Calculated properties

Ag3AuIn4O8 in No. 166; HSE; energy of mixing ΔE_mix (reference states: AgInO2 and AuInO2, both in space group R-3m) -10.78 meV/atom